DFT results

formula, space group, case, method, result
C2ScTa, R-3m, "substitutional Pb impurity at the Ta site, 1 in 7", DFT-PBEsol, lattice constant a 3.212 Å; lattice constant c 15.81 Å; mean distance from the doped site to its 6 nearest neighbours 2.369 Å; change in volume per atom 2.762 %
Co2PdSi6, P-3m1, -, DFT (LDA), lattice constant a 3.765 Å; lattice constant c 9.756 Å; density 5.447 g/cm³; mean distance to the nearest neighbour 2.278 Å; shortest distance between two atoms 2.226 Å